| Compound | Symmetry | Functional | Enthalpy of mixing ΔH_mix from the P63mc end members GaAs and AlAs [meV/atom] |
|---|---|---|---|
| Al3GaAs4 | Cm, monoclinic | GFN1-xTB (tight binding) | -20.2 |